Simulation summary

[r2SCAN meta-GGA] Ca5Hg3 [I4/mcm, no. 140]: density = 5.43 g/cm³, energy above competing phases = 8 meV/atom, cohesive energy = 1.96 eV/atom, states at Fermi level = 0.80 per eV per atom
[r2SCAN meta-GGA] Ta3Si2 [P4/mbm]: density = 12.76 g/cm³, energy above competing phases = 44 meV/atom, cohesive energy = 7.21 eV/atom, states at Fermi level = 0.57 per eV per atom
[r2SCAN meta-GGA] Ru3W [P63/mmc, no. 194]: density = 14.40 g/cm³, energy above competing phases = -3 meV/atom, cohesive energy = 6.77 eV/atom, states at Fermi level = 1.00 per eV per atom
[r2SCAN meta-GGA] B2MnMo2 [P4/mbm, no. 127]: density = 8.36 g/cm³, energy above competing phases = -64 meV/atom, cohesive energy = 5.87 eV/atom, states at Fermi level = 0.33 per eV per atom
[r2SCAN+rVV10] GaOTi3 [Pm-3m, no. 221]: density = 5.57 g/cm³, energy above competing phases = 125 meV/atom, cohesive energy = 5.48 eV/atom, states at Fermi level = 0.74 per eV per atom
[r2SCAN meta-GGA] yttrium fluoride [Pm-3m, no. 221]: density = 2.94 g/cm³, energy above competing phases = 111 meV/atom, cohesive energy = 6.06 eV/atom [measured: YF3 (Pnma): cohesive energy = 6.14 eV per atom (heats of formation); YF3 (orthorhombic YF3 type, Pnma): density = 5.069 g/cm³ (X-ray density, X-ray diffraction)]
[r2SCAN meta-GGA] CaPtSi3 [I4mm, no. 107]: density = 6.04 g/cm³, energy above competing phases = 14 meV/atom, cohesive energy = 5.03 eV/atom, states at Fermi level = 0.27 per eV per atom
[r2SCAN meta-GGA] Li7O6Ta [R3, no. 146]: density = 4.22 g/cm³, energy above competing phases = 35 meV/atom, cohesive energy = 4.95 eV/atom
[r2SCAN meta-GGA] CuDy2Pd [P21/m, no. 11]: density = 9.52 g/cm³, energy above competing phases = -4 meV/atom, states at Fermi level = 0.52 per eV per atom
[r2SCAN meta-GGA] Au2Pd5 [C2/c, no. 15]: density = 13.95 g/cm³, energy above competing phases = 39 meV/atom, cohesive energy = 3.91 eV/atom, states at Fermi level = 1.11 per eV per atom
[r2SCAN+rVV10] AlSbTeZn [R3m, no. 160]: density = 4.95 g/cm³, energy above competing phases = 9 meV/atom, cohesive energy = 3.06 eV/atom
[r2SCAN meta-GGA] Al2BiLaO6 [Imm2, no. 44]: density = 7.52 g/cm³, energy above competing phases = 34 meV/atom, cohesive energy = 5.98 eV/atom
[r2SCAN meta-GGA] C3N2Ti8 [C2/m, no. 12]: density = 4.74 g/cm³, energy above competing phases = 17 meV/atom, cohesive energy = 6.55 eV/atom, states at Fermi level = 0.44 per eV per atom
[r2SCAN meta-GGA] AlIn2P3 [I-4m2, no. 119]: density = 4.06 g/cm³, energy above competing phases = 15 meV/atom, cohesive energy = 3.58 eV/atom
[r2SCAN+rVV10] Bi2CaIn2 [P63/mmc, no. 194]: density = 6.77 g/cm³, energy above competing phases = 2 meV/atom, cohesive energy = 2.93 eV/atom, states at Fermi level = 0.05 per eV per atom
[r2SCAN+rVV10] NaGe2N3 [Cmc21]: density = 4.81 g/cm³, energy above competing phases = -126 meV/atom, cohesive energy = 4.34 eV/atom